| compound | theory | remark | H(TS) − H(separated reactants) at 298 K on the singlet (S = 0) surface [kJ/mol] |
|---|---|---|---|
| the gas-phase silylation ZrCl4 + SiH2Cl2 → Zr(SiHCl2)Cl3 + HCl | ωB97M-V//ωB97X-D3(BJ) | not checked against measurements | 189.9 |